Simulation summary

formula  space group  case  functional  remark  result
GeSi2  I-4m2  +1% uniaxial strain along [001]  GFN1-xTB (tight binding)  -  hole effective mass (harmonic mean over directions) 0.243 m_e; E(ε) − E(0) 0.586 meV per atom; σ_uniaxial (tensile > 0) 0.845 GPa
MgSe₂Zn  Cm, No. 8  -  SevenNet-0 (machine-learned potential)  -  average volume per atom 25.3 A^3/atom
B2 lithium auride  -  -  PBEsol  doubtful  unit cell dimension a 3.056 Å; nearest-neighbor distance averaged over all atoms 2.647 Å
Y2Fe5Co12  R-3m  -  PBE  -  largest on-site spin moment 2.560 μ_B
MoSi₆Ta₂  Immm, No. 71  -  LAK  -  N(E) within ~0.2 eV of E_F 0.247 states/eV per atom
MoNbO₄  C2/m, No. 12  -1.2% biaxial strain in the (010) plane  r2SCAN  -  first-shell Nb bond distance (max.) 2.076 Å; perpendicular strain ε_⊥ along the (010) normal 0.196 %
CoDySi₄  Pbam, No. 55  -  PBE  -  unit cell dimension a 7.210 Å; unit cell dimension b 16.09 Å; c-axis lattice parameter 3.607 Å
AsIn₂P  R3m, No. 160  +2.4% biaxial strain in the (0001) plane, other dimensions held  PBE  -  E(ε) − E(0) 12.28 meV per atom; average in-plane stress (σ_xx + σ_yy)/2 (tensile > 0) 2.779 GPa